K3LuCl6 [P21/c]
functional: PBE
formation energy: -2.16 eV/atom

WMoI2Br4 [Pmma]
functional: r2SCAN+U
formation energy: -0.62 eV/atom